Simulation summary

We ran r2SCAN on tetragonal Ba$_{5}$Mn$_{5}$O$_{13}$ (P4/m, No. 83) and found that its mass per unit volume is 6.183 g/cc, its mean nearest-neighbour (NN) spacing is 2.116 Å, its a-axis lattice constant is 8.984 Å, its c is 3.891 Å and its mean distance between the Ba site and its first-shell neighbors is 2.885 Å.
We ran HSE06 on cubic Sr$_{2}$CoVO$_{6}$ (Fm$\bar{3}$m, No. 225) and found that its mass per unit volume is 5.859 g/cc, its mean nearest-neighbour (NN) spacing is 2.031 Å, its a-axis lattice constant is 7.560 Å and its average V-site bond length (6 nearest neighbors) is 1.865 Å.
Measurements on BiMnO3 (perovskite) find a density of 8.43 g/cm³ (from unit-cell volume). We ran r2SCAN on rhombohedral BiMnO$_{3}$ (R3m, No. 160) and found that its mass per unit volume is 8.196 g/cc, its mean nearest-neighbour (NN) spacing is 2.012 Å, its a-axis lattice constant is 5.571 Å, its c is 7.053 Å and its average Mn-site bond length (6 nearest neighbors) is 2.001 Å.
When EuMg2Au2 (I4/mmm) is calculated with PBEsol, the mass per unit volume is 8.903 g/cc, the mean nearest-neighbour (NN) spacing is 2.845 Å, the a-axis lattice constant is 4.217 Å, the c is 12.47 Å and the average Eu-site bond length (16 nearest neighbors) is 3.524 Å.
When cubic CaCoZn$_{3}$ (Pm$\bar{3}$m, No. 221) is calculated with PBEsol, the mass per unit volume is 5.271 g/cc, the mean nearest-neighbour (NN) spacing is 2.453 Å, the a-axis lattice constant is 4.530 Å and the average Ca-site bond length (12 nearest neighbors) is 3.203 Å.
When SmOF (phase not stated) is measured, the density is 7.17 g/cm³. We ran PBEsol on tetragonal SmOF (P4/nmm, No. 129) and found that its mass per unit volume is 8.315 g/cc, its mean nearest-neighbour (NN) spacing is 2.324 Å, its a-axis lattice constant is 3.465 Å, its c is 6.167 Å and its average O-site bond length (13 nearest neighbors) is 2.738 Å.
When orthorhombic Au$_{3}$PSe$_{4}$ (Pmn2$_{1}$, No. 31) is calculated with PBEsol, the mass per unit volume is 8.348 g/cc, the mean nearest-neighbour (NN) spacing is 2.385 Å, the a-axis lattice constant is 7.856 Å, the length of lattice vector b is 7.198 Å, the c is 6.598 Å and the average Au-site bond length (6 nearest neighbors) is 2.772 Å.
As measured, NpCo2Si2 (I4/mmm) has a = 3.877, c = 9.732 Å (ThCr2Si2 type). We ran PBEsol on tetragonal NpCo$_{2}$Si$_{2}$ (I4/mmm, No. 139) (remark: not the ground state) and found that its mass per unit volume is 9.699 g/cc, its mean nearest-neighbour (NN) spacing is 2.392 Å, its a-axis lattice constant is 3.805 Å, its c is 9.723 Å and its average Co-site bond length (4 nearest neighbors) is 2.250 Å.
When trigonal PbMgS$_{2}$ (P3m1, No. 156) is calculated with r2SCAN, the mass per unit volume is 4.359 g/cc, the mean nearest-neighbour (NN) spacing is 2.544 Å, the a-axis lattice constant is 4.081 Å, the c is 7.809 Å and the average Mg-site bond length (4 nearest neighbors) is 2.470 Å.
We ran PBEsol on Ba2CoAl (R3m) and found that its mass per unit volume is 4.460 g/cc, its mean nearest-neighbour (NN) spacing is 2.873 Å, its a-axis lattice constant is 4.241 Å and its average Co-site bond length (3 nearest neighbors) is 2.449 Å.
When monoclinic C$_{14}$H$_{24}$CoN$_{2}$O$_{15}$As$_{4}$ (C2/c, No. 15) is calculated with r²SCAN+rVV10, the mass per unit volume is 2.272 g/cc, the mean nearest-neighbour (NN) spacing is 1.192 Å, the conventional unit cell angle β is 90.19 deg and the average As-site bond length (3 nearest neighbors) is 1.693 Å.
We ran r2SCAN on AgAuCdO2 (C2/c) and found that its mass per unit volume is 8.351 g/cc, its mean nearest-neighbour (NN) spacing is 2.069 Å, its a-axis lattice constant is 8.520 Å, its length of lattice vector b is 9.458 Å, its c is 6.075 Å and its conventional unit cell angle β is 133.1 deg.
When rhombohedral CsTcF$_{6}$ (R$\bar{3}$m, No. 166) is calculated with r2SCAN, the mass per unit volume is 3.993 g/cc, the mean nearest-neighbour (NN) spacing is 2.043 Å, the a-axis lattice constant is 5.637 Å, the c is 15.63 Å and the mean distance between the F site and its first-shell neighbors is 1.877 Å.
When monoclinic Y$_{2}$Ni$_{2}$CGe$_{2}$ (C2/m, No. 12) is calculated with r2SCAN, the mass per unit volume is 6.619 g/cc, the mean nearest-neighbour (NN) spacing is 2.175 Å, the a-axis lattice constant is 10.73 Å, the length of lattice vector b is 3.940 Å, the c is 6.812 Å and the conventional unit cell angle β is 128.0 deg.
When Sc3Ag2Si4 (C2/m) is calculated with r2SCAN, the mass per unit volume is 4.850 g/cc, the mean nearest-neighbour (NN) spacing is 2.534 Å, the a-axis lattice constant is 10.51 Å, the length of lattice vector b is 4.045 Å, the c is 7.930 Å and the conventional unit cell angle β is 109.9 deg.
When InCuBi2O2S2 (P-4m2) is calculated with r²SCAN+D3(BJ), the mass per unit volume is 7.866 g/cc, the mean nearest-neighbour (NN) spacing is 2.545 Å, the a-axis lattice constant is 3.870 Å, the c is 9.758 Å and the average In-site bond length (4 nearest neighbors) is 2.737 Å.
Experiment gives Bi2Te3 (tetradymite, R-3m) a density of 7.73 g/cm³. When monoclinic Bi$_{2}$Te$_{3}$ (P2$_{1}$/m, No. 11) is calculated with r2SCAN, the mass per unit volume is 7.046 g/cc, the mean nearest-neighbour (NN) spacing is 3.048 Å, the a-axis lattice constant is 7.744 Å, the length of lattice vector b is 4.405 Å, the c is 11.06 Å and the conventional unit cell angle β is 90.12 deg.
When hexagonal ordered Nb$_{3}$Ga$_{0.5}$Al$_{0.5}$ (P$\bar{6}$m2, No. 187) is calculated with r2SCAN, the mass per unit volume is 7.801 g/cc, the mean nearest-neighbour (NN) spacing is 2.890 Å, the a-axis lattice constant is 5.817 Å, the c is 4.752 Å and the average Nb-site bond length (12 nearest neighbors) is 2.908 Å.
Experiment gives SnS (orthorhombic, Pnma) at ambient pressure a density of 5.08 g/cm³. When hexagonal SnS (P6$_{3}$mc, No. 186) (at 1.5 GPa) is calculated with PBEsol, the mass per unit volume is 4.395 g/cc, the mean nearest-neighbour (NN) spacing is 2.765 Å and the shortest Sn–X distance (X any atom) is 2.765 Å.
Experiment gives CuAl (η, C2/m) a density of 5.31 g/cm³. We ran r2SCAN on cubic CuAl (Pm$\bar{3}$m, No. 221) and found that its mass per unit volume is 5.822 g/cc, its mean nearest-neighbour (NN) spacing is 2.560 Å, its a-axis lattice constant is 2.956 Å and its shortest Cu–X distance (X any atom) is 2.560 Å.
When monoclinic Na$_{2}$PbHfSe$_{4}$ (P2/m, No. 10) is calculated with PBEsol, the mass per unit volume is 6.229 g/cc, the mean nearest-neighbour (NN) spacing is 2.799 Å, the a-axis lattice constant is 7.199 Å, the length of lattice vector b is 4.001 Å, the c is 7.274 Å and the conventional unit cell angle β is 108.0 deg.
We ran r2SCAN on trigonal Ta$_{2}$CuCS$_{2}$ (P3m1, No. 156) and found that its mass per unit volume is 9.520 g/cc, its mean nearest-neighbour (NN) spacing is 2.225 Å, its a-axis lattice constant is 3.354 Å, its c is 8.980 Å and its mean distance between the Ta site and its first-shell neighbors is 2.323 Å.
When Mg4ZnSeTe4 (I-4m2) is calculated with PBEsol, the mass per unit volume is 4.063 g/cc, the mean nearest-neighbour (NN) spacing is 2.686 Å, the a-axis lattice constant is 4.426 Å and the average Mg-site bond length (4 nearest neighbors) is 2.730 Å.
We ran r2SCAN on tetragonal Ta$_{2}$Cr$_{3}$ (I4/mmm, No. 139) and found that its mass per unit volume is 12.30 g/cc, its mean nearest-neighbour (NN) spacing is 2.581 Å, its a-axis lattice constant is 3.024 Å, its c is 15.29 Å and its average Ta-site bond length (14 nearest neighbors) is 2.815 Å.
We ran PBEsol on Sn4PbTe5 (I4/m) and found that its mass per unit volume is 6.991 g/cc, its mean nearest-neighbour (NN) spacing is 3.131 Å, its a-axis lattice constant is 9.973 Å, its c is 6.304 Å and its average Pb-site bond length (6 nearest neighbors) is 3.185 Å.
We ran PBEsol on tetragonal AuAlTeSe (P4mm, No. 99) and found that its mass per unit volume is 8.247 g/cc, its mean nearest-neighbour (NN) spacing is 2.662 Å, its a-axis lattice constant is 3.926 Å, its c is 11.25 Å and its average Al-site bond length (6 nearest neighbors) is 2.750 Å.
When triclinic C$_{4}$H$_{4}$Br$_{2}$ (P$\bar{1}$, No. 2) is calculated with HSE06+D3, the mass per unit volume is 2.304 g/cc, the mean nearest-neighbour (NN) spacing is 1.241 Å, the a-axis lattice constant is 4.367 Å, the length of lattice vector b is 5.660 Å, the c is 12.45 Å and the mean distance between the Br site and its first-shell neighbors is 1.874 Å.
We ran r2SCAN on hexagonal PdTiNi$_{2}$Ge$_{2}$ (P$\bar{6}$m2, No. 187) and found that its mass per unit volume is 8.380 g/cc, its mean nearest-neighbour (NN) spacing is 2.485 Å, its a-axis lattice constant is 4.291 Å, its c is 5.181 Å and its average Ti-site bond length (11 nearest neighbors) is 2.660 Å.
We ran PBEsol on Ti13Fe3 (Amm2) and found that its mass per unit volume is 5.487 g/cc.
When rhombohedral Cu$_{6}$Sn (R$\bar{3}$m, No. 166) is calculated with r2SCAN, the mass per unit volume is 9.102 g/cc, the mean nearest-neighbour (NN) spacing is 2.462 Å, the a-axis lattice constant is 4.160 Å, the c is 18.26 Å and the average Cu-site bond length (14 nearest neighbors) is 2.733 Å.
We ran HSE06 on rhombohedral ZnPbO$_{3}$ (R32, No. 155) (R32 order with 71% unlike pairs) and found that its mass per unit volume is 8.672 g/cc and its mean nearest-neighbour (NN) spacing is 2.081 Å.
When Ti5Si (P-62m) (at 5 GPa) is calculated with r2SCAN, the mass per unit volume is 4.744 g/cc, the mean nearest-neighbour (NN) spacing is 2.706 Å and the shortest Ti–X distance (X any atom) is 2.642 Å.